DFT results

Task: estimate the optB88-vdW result for fcc Ag.
Answer: mean density of states in a window of roughly ±0.2 eV centred on EF 0.265 states/eV per atom, average band velocity magnitude at EF 14.38 10⁵ m/s, GH 27.83 GPa, E_VRH 76.95 GPa, elastic constant C11 124.7 GPa and elastic constant C12 101.5 GPa
When Ag (Fm-3m) is measured, the shear modulus is 30.3 GPa (fcc), the Young's modulus is 83 GPa (fcc), the C11 is 122 GPa (cubic, single crystal, 298 K, adiabatic) and the C12 is 93.67 GPa (single crystal, 293 K, adiabatic).

Task: estimate the MACE-MPA-0 (machine-learned potential) result for CaHfPd4P4 (C2/m) (remark: without LO-TO splitting).
Answer: top zone-centre optical mode 421 cm⁻¹

Task: estimate the HSE06@PBE result for orthorhombic Pb2AsTaO6 (No. 38).
Answer: theoretical Eg 1.5 eV

Task: estimate the DFT (PBEsol) result for orthorhombic TaSbO5 (No. 63).
Answer: E_f -1.9 eV atom⁻¹